Simulation summary

When interstitial tungsten in wurtzite AlN in P6$_{3}$mc (neutral charge state) is calculated with r2SCAN, the W–N interatomic distance (3 closest N neighbours) is 2.21 Å, the spring constant along the W–N axis for each of the 3 nearest N atoms is 13.3 eV/Å², the W–Al interatomic distance (3 closest Al neighbours) is 2.30 Å, the spring constant along the W–Al axis for each of the 3 nearest Al atoms is 15.6 eV/Å², the distance from W to each of its 4th through 6th closest N neighbors is 2.32 Å and the radial spring constant between tungsten and the 4th to 6th closest nitrogen atoms is 5.9 eV/Å².